r²SCAN+rVV10 run on TiSe2(0001) on a Ta(110) substrate, coincidence cell 2 finished: interfacial work of separation = 2.15 J m⁻², closest atomic contact across the interface = 2.57 Å, ΔΦ (TiSe2 relative to Ta) = 0.506 eV
r²SCAN+rVV10 run on Al(111) on a Ba3W2O9(01-12) substrate (remark: this method failed a lab check: work of separation) finished: interfacial work of separation = 0.636 J m⁻²